With r²SCAN, we obtain for As grain-boundary diffusion in fcc Cu along the Σ5 (310)[001] symmetric tilt boundary (remark: this method missed its lab check) an energy of the substitutional As above the most stable state of As there of 0.00 eV, an energy of the pair of substitutional As and a vacancy on Cu sites above the most stable state of As there of 0.49 eV and an energy of the As interstitial or interstitialcy above the most stable state of As there of 0.35 eV.